Simulation summary

At the HSE06 level, S substituting for O (site 1 of 2) in CaCu2O4 (Pmna) (12.5% S) shows a lattice constant a of 5.375 Å, a lattice constant b of 4.693 Å, a lattice constant c of 7.736 Å, a mean distance from the doped site to its 2 nearest neighbours of 2.088 Å and a change in volume per atom of 13.30 %.